Formula	Space group	System	Method	Remark	Result
MoO(OH) adsorbed on Si-terminated Mo3Si(110)	-	-	rev-vdW-DF2	-	nearest-neighbor distance from adsorbate Mo to surface Mo 2.40 Å; minimum bond length from adsorbed-species molybdenum to surface silicon 2.58 Å; minimum bond length from adsorbed-species oxygen to surface silicon 1.72 Å; longest intra-adsorbate Mo-O bond length 2.17 Å; d_O–H of the adsorbed species 0.98 Å
amorphous Ga-Zn-O with Ga:Zn = 1:5	-	O atom (neighbours Ga at 1.90 Å (which has 3 O), Zn at 2.00 Å (4 O), Zn at 2.00 Å (4 O), Zn at 2.03 Å (4 O); 2.86 Å from the defect) at an O vacancy holding one H (charge -1; as H on metal; the missing O was bonded to 1 Ga and 2 Zn; nearest metals Zn at 1.8 Å, Zn at 2.1 Å, Zn at 2.7 Å, Zn at 2.7 Å and Ga at 2.9 Å)	r2SCAN meta-GGA	such values missed their lab check; a learned potential made the glass; metals trap two of the electrons, and in HSE06 such forms are almost never as stable as charge +1	C_Q (e²qQ/h) of ¹⁷O -2.85 MHz; asymmetry parameter η of the electric field gradient tensor 0.55
amorphous InGaZnO4 surface at a coverage of 6.9 OH per nm²	-	surface O atom (bonded to H and Zn, and to Si of the adsorbate; donating an H bond to O; 0.1 Å above the adsorbate-free surface's top heavy atom) beside reacted SiH2I2 (split into SiH2 (on O), I (on Zn) and I (on In)), coverage = 0.86/nm2	HSE06 ΔSCF on r²SCAN+rVV10 geometries	its lab check passed, but had no case like this; one small patch, and a learned potential made the glass; the surface is metastable, as it has a lower form; other products may be lower	O 1s XPS binding energy referred to the vacuum level of the surface before adsorption and calibrated to a single measured peak 536.78 eV; O 1s binding energy shift relative to the substrate peak 2.25 eV
H_i near the pseudomorphic Si0.5Ge0.5/Si(001) interface	-	0.0 Å into the Si from interface 1, bonded to 1 Ge + 1 Si at charge +1, bonded to 1 Si at charge -1	TASK	one site in one model; the same calculation in HSE06 missed its lab check	Hubbard U of the defect level, U_eff, with q = 0 as the middle charge state -0.36 eV
SiCl2F2_ads → SiClF2_ads + Cl_ads on silicon-terminated tetragonal WSi2(112)	-	-	harmonic transition-state theory on rev-vdW-DF2	this method missed its lab check on barriers; the saddle is mainly another motion than the bond's breaking	log10 kf(200 °C) in s⁻¹ 8.1; log10 kf(300 °C) in s⁻¹ 8.7; log10 kf(400 °C) in s⁻¹ 9.2; log10 kb (s⁻¹ per site, unit coverages) at 300 °C -2.9; log10 of the fraction of gas-phase collisions with the surface that lead to reaction at 300 °C -4.8
a-InGaZnO (In:Ga:Zn = 2:1:3)	-	Zn atom (bonded to 4 O; 3.60 Å from the defect) at an O vacancy (charge 0; the missing O was bonded to 1 In and 2 Zn; nearest metals In at 1.2 Å, Zn at 2.3 Å, Zn at 2.4 Å, In at 3.0 Å and Zn at 3.1 Å)	HSE06 on r²SCAN geometries	such values missed their lab check; a learned potential made the glass; includes a lasting rearrangement of the glass	⁶⁷Zn C_Q 20.8 MHz
gas-phase DEA reaction MoO2H2 + e⁻ → MoO2H⁻ + H	-	-	B2GP-PLYP-D3(BJ)//ωB97X-D3(BJ)	not checked against measurements	thermodynamic threshold energy at 0 K 0.97 eV
single Mo adatom on one layer of pseudomorphic Ir on Cu(111)	-	-	transition-state theory on r²SCAN+rVV10	not checked against measurements; the search for paths was incomplete; the added element's arrangement is assumed; the prefactor is assumed, and may be tenfold off	single-path hopping rate in the most favorable direction at 25 °C 360000 s⁻¹; single-path hopping rate in the most favorable direction at 100 °C 1.3e+07 s⁻¹; single-path hopping rate in the most favorable direction at 250 °C 8.2e+08 s⁻¹; single-path hopping rate in the most favorable direction at 400 °C 8.8e+09 s⁻¹
(0001) surface of β-Si3N4 bearing 6.0 NH2 and 6.0 NH per square nanometer	-	band of the antisymmetric C-H stretch of CH3 bonded to C (4 modes per cell) at the reacting site after the step N-H* + Hf(MeCp)2Me(OMe) → N-Hf(MeCp)2(OMe)* + CH4, cell area 1.5 nm²	r²SCAN+rVV10	such values missed their lab check in r2SCAN+rVV10; the product may have lower forms	harmonic freq. (intensity-weighted avg.) 3087 cm^-1; anharmonic vibrational frequency in the Morse approximation 2958 cm^-1; harmonic frequency with H replaced by D 2285 cm^-1
Cu substituting for Al at the coincidence interface of Al-terminated θ-CuAl2(001) with O-terminated α-quartz SiO2(0001)	-	most stable site, one antisite atom per 1.08 nm², matched at 3:5 surface cells, rotated by 15°, SiO2 strained by 3.5% and -0.4%	r2SCAN meta-GGA	an idealized interface, with no sites tried inside the SiO2; the partner has distorted; a lower structure may exist	shortest Cu-Al bond length at the antisite atom 2.43 Å; d_min(Cu-Cu) from the antisite atom 2.48 Å; shortest Cu-O bond length at the antisite atom 3.29 Å; Bader charge of the antisite Cu atom -1.70 e; site volume of the Cu antisite atom by Voronoi analysis 15.3 Å³
a-InGaZnO (In:Ga:Zn = 1:3:6)	-	Ga atom (bonded to 4 O at 1.81 to 1.91 Å), quenched structure 1, no defects	r²SCAN with semicore states	such values missed their lab check; a learned potential made the glass	⁷¹Ga NMR quadrupolar coupling parameter C_Q -17.0 MHz
monoclinic hafnia	P21/c	tin dopant on a hafnium site, charge state 0, defect concentration 1×10²⁰ cm⁻³, T = 300 K, within the RTA	PBEsol (partly with r²SCAN force constants) + T-matrix and Boltzmann transport	the same calculation in r2SCAN missed its lab check; the host's anharmonic force constants fit less well than usual	frequency below which phonons contribute 50% of κL 2.3 THz; mean free path below which phonons carry 50% of the heat 41 nm
bare NiSi(010), in the setting Pnma, whose b is the shortest axis	-	Cl atom (bonded to Ta, and to Si of the surface) of intact adsorbed TaCl5, coverage 0.89 per nm²	PBEsol ΔSCF on r²SCAN+rVV10 geometries	its lab check passed, but had no case like this; the thin slab distorts; the surface is metastable, as it has a lower form; at best metastable, as a reacted form is lower	Cl 2p3/2 binding energy (referenced to the Fermi level, calibrated to one measured line) 199.43 eV
Cl⁺ fragment ion production via e⁻ + TiCl2(OH) → TiCl(OH) + Cl⁺ + 2e⁻ in the gas phase	-	-	PBE0-D3(BJ)//ωB97X-D3(BJ)	not checked against measurements	thermodynamic threshold energy at 0 K 17.64 eV
a-InGaZnO (In:Ga:Zn = 1:1:2)	-	O atom (bonded to 1 Ga and 2 Zn; 3.24 Å from the defect) at an O vacancy holding one H (charge +1; as H on metal; the missing O was bonded to 2 In and 2 Zn; nearest metals Zn at 1.9 Å, In at 2.1 Å, In at 2.5 Å, Zn at 3.0 Å and Ga at 3.4 Å)	LAK on r²SCAN geometries	such values missed their lab check; a learned potential made the glass	C_Q (e²qQ/h) of ¹⁷O 3.16 MHz
a-InGaZnO (In:Ga:Zn = 2:1:2)	-	Zn atom (bonded to 4 O; 3.73 Å from the defect) at an O vacancy holding two H (charge +2; as one H on metal and a hydroxyl; the missing O was bonded to 3 In and 1 Ga; nearest metals Ga at 1.8 Å, In at 2.3 Å, In at 2.5 Å, In at 2.5 Å and Ga at 3.6 Å)	r2SCAN meta-GGA	not checked against measurements; a learned potential made the glass; without the cell's charged background, about 0.2 eV higher per unit of positive charge; with the core hole its sign may differ	Zn 1s XPS binding energy shift (initial-state approximation) referenced to the mean of all Zn sites in the defect-free film -0.06 eV; defect-induced initial-state shift in the Zn 1s binding energy of the same atom -0.02 eV